{"compound": "a-InGaZnO4 (low density, 4.75 g/cc)", "system": "Zn atom (bonded to 4 O; 2.75 Å from the defect) at an O vacancy holding one H (charge -1; as H on metal; the missing O was bonded to 1 Ga and 2 Zn; nearest metals Ga at 1.8 Å, Zn at 2.3 Å, Zn at 2.7 Å, In at 3.1 Å and Ga at 3.8 Å)", "method": "r2SCAN meta-GGA", "remark": "not checked against measurements; a learned potential made the glass; metals trap two of the electrons, and in HSE06 such forms are almost never as stable as charge +1; without the cell's charged background, about 0.2 eV higher per unit of positive charge; with the core hole its sign may differ", "initial-state chemical shift of the Zn 1s binding energy from its mean in the defect-free film [eV]": -0.01, "initial-state ΔBE(Zn 1s) vs. the same atom without the defect [eV]": 0.45}
{"compound": "In-Zn-O in the amorphous phase (In:Zn at. ratio 1:1)", "system": "Zn atom (bonded to 4 O; 3.98 Å from the defect) at an O vacancy (charge +2; the missing O was bonded to 1 In and 3 Zn; nearest metals Zn at 2.0 Å, Zn at 2.2 Å, Zn at 2.5 Å, In at 2.6 Å and Zn at 3.4 Å)", "method": "r2SCAN meta-GGA", "remark": "not checked against measurements; a learned potential made the glass; without the cell's charged background, about 0.2 eV higher per unit of positive charge; with the core hole its sign may differ", "initial-state chemical shift of the Zn 1s binding energy from its mean in the defect-free film [eV]": 0.32, "initial-state ΔBE(Zn 1s) vs. the same atom without the defect [eV]": 0.41}
{"compound": "a-InGaZnO (In:Ga:Zn = 1:1:4)", "system": "Zn atom (bonded to 5 O; to 4 O without the defect; 3.64 Å from the defect) at an O vacancy (charge +2; the missing O was bonded to 1 In and 3 Zn; nearest metals In at 1.6 Å, Zn at 2.5 Å, Zn at 2.5 Å, Zn at 2.7 Å and Ga at 3.0 Å)", "method": "r2SCAN meta-GGA", "remark": "not checked against measurements; a learned potential made the glass; without the cell's charged background, about 0.2 eV higher per unit of positive charge; with the core hole its sign may differ", "initial-state chemical shift of the Zn 1s binding energy from its mean in the defect-free film [eV]": 0.46, "initial-state ΔBE(Zn 1s) vs. the same atom without the defect [eV]": 0.07}
{"compound": "a-InGaZnO (In:Ga:Zn = 2:1:1)", "system": "Zn atom (bonded to 4 O; 3.80 Å from the defect) at an O vacancy (charge +2; the missing O was bonded to 3 In; nearest metals In at 2.2 Å, In at 2.5 Å, Ga at 2.7 Å, Zn at 2.7 Å and Zn at 2.8 Å)", "method": "r2SCAN meta-GGA", "remark": "not checked against measurements; a learned potential made the glass; includes a lasting rearrangement of the glass; without the cell's charged background, about 0.2 eV higher per unit of positive charge; with the core hole its sign may differ", "initial-state chemical shift of the Zn 1s binding energy from its mean in the defect-free film [eV]": -0.42, "initial-state ΔBE(Zn 1s) vs. the same atom without the defect [eV]": 0.19}
{"compound": "In-Zn-O in the amorphous phase (In:Zn at. ratio 1:5)", "system": "Zn atom (bonded to 4 O; 3.08 Å from the defect) at an O vacancy (charge 0; the missing O was bonded to 1 In and 3 Zn; nearest metals Zn at 1.6 Å, Zn at 1.7 Å, In at 2.2 Å, Zn at 2.6 Å and Zn at 3.1 Å)", "method": "r2SCAN meta-GGA", "remark": "not checked against measurements; a learned potential made the glass; with the core hole its sign may differ", "initial-state chemical shift of the Zn 1s binding energy from its mean in the defect-free film [eV]": 0.14, "initial-state ΔBE(Zn 1s) vs. the same atom without the defect [eV]": 0.00}
{"compound": "a-InGaZnO (In:Ga:Zn = 1:3:2)", "system": "Zn atom (bonded to 4 O; 3.31 Å from the defect) at an O vacancy holding two H (charge 0; as two H on metals; the missing O was bonded to 2 Ga and 1 Zn; nearest metals Ga at 1.9 Å, Ga at 2.0 Å, Zn at 2.2 Å, Ga at 3.1 Å and Ga at 3.2 Å)", "method": "r2SCAN meta-GGA", "remark": "not checked against measurements; a learned potential made the glass; with the core hole its sign may differ", "initial-state chemical shift of the Zn 1s binding energy from its mean in the defect-free film [eV]": -0.51, "initial-state ΔBE(Zn 1s) vs. the same atom without the defect [eV]": -0.07}
{"compound": "Ga-Zn-O in the amorphous phase (Ga:Zn at. ratio 2:1)", "system": "Zn atom (bonded to 4 O; 2.94 Å from the defect) at interstitial H (charge -1; as a hydroxyl; nearest metals Ga at 2.4 Å, Zn at 2.4 Å, Ga at 2.7 Å, Ga at 2.9 Å and Ga at 2.9 Å)", "method": "r2SCAN meta-GGA", "remark": "not checked against measurements; a learned potential made the glass; metals trap two of the electrons, and in HSE06 such forms are almost never as stable as charge +1; includes a lasting rearrangement of the glass; without the cell's charged background, about 0.2 eV higher per unit of positive charge; with the core hole its sign may differ", "initial-state chemical shift of the Zn 1s binding energy from its mean in the defect-free film [eV]": 0.26, "initial-state ΔBE(Zn 1s) vs. the same atom without the defect [eV]": 0.65}
{"compound": "a-InGaZnO (In:Ga:Zn = 1:3:6)", "system": "Zn atom (bonded to 4 O; 3.54 Å from the defect) at an O vacancy (charge 0; the missing O was bonded to 2 Ga and 1 Zn; nearest metals Ga at 1.3 Å, Ga at 1.3 Å, Zn at 3.0 Å, Zn at 3.0 Å and Zn at 3.5 Å)", "method": "r2SCAN meta-GGA", "remark": "not checked against measurements; a learned potential made the glass; includes a lasting rearrangement of the glass; with the core hole its sign may differ", "initial-state chemical shift of the Zn 1s binding energy from its mean in the defect-free film [eV]": 0.06, "initial-state ΔBE(Zn 1s) vs. the same atom without the defect [eV]": -0.12}